* La2Pd2Bi in P4/mbm, neutral Bi vacancy, 30-atom cell: PBEsol density of electronic states g(E) within roughly 0.4 eV on either side of the Fermi level 0.597 states/eV per atom
* cubic zinc peroxide: HSE06 calculated direct band gap 4.583 eV
* xifengite (Fe5Si3), Fe-site Mo (Mo_Fe) (15-fold site), 1 in 20: LDA (remark: doubtful: the cells may differ in a second way, such as a distortion that only some of them made, so their differences needn't come from the stated change) density of electronic states g(E) within roughly 0.4 eV on either side of the Fermi level 1.008 states/eV per atom, spin polarization near EF -30.89 %, net μ_spin per cell 26.8 Bohr magnetons, maximum local spin moment 2.315 Bohr magnetons
* Ba2SrAu in P4/mmm: HSE12 density of electronic states g(E) within roughly 0.4 eV on either side of the Fermi level 0.817 states/eV per atom
* Ni6SnTeSe in I4mm: HSE06 (remark: doubtful: it includes the strain energy of another functional's geometry) formation energy -0.24 eV atom⁻¹
* ordered In0.5Al1.5NP(11-20) surface in P3m1, 7.0 Å film: HSE06 (remark: doubtful: it includes the strain energy of another functional's geometry) surface energy σ 0.07 J m-2
* Ga3FeNb2(10-10) surface in P63/mmc, 4.4 Å film: PBEsol surface energy σ 1.89 J m-2
* LaSeS in Cm: N12 ΔH_mix relative to LaSe2 (Immm) and LaS2 (Immm) 15.84 meV per atom
* PdSe2 in Pa-3, Mg substituting for Pd, 1 in 8: LDA (remark: doubtful: it includes the strain energy of another functional's geometry) substitution energy -1.28 eV
* CaHOF in Pmn21, (100) surface, 5.3 Å film: HLE16 conduction band minimum below the vacuum level 1.50 eV
* In2Ag4Au5 in Pbam, neutral Au-on-In antisite (Au_In), 44-atom cell: r2SCAN+D3(BJ) density of electronic states g(E) within roughly 0.4 eV on either side of the Fermi level 0.270 states/eV per atom
* HgZn3SSe3 in P1, I substituting for Se (next to 4 Zn), 1 in 12: TM calculated width of the largest electronic gap close to EF 0.685 eV, calculated HOMO-LUMO energy gap ΔEHL 0.000 eV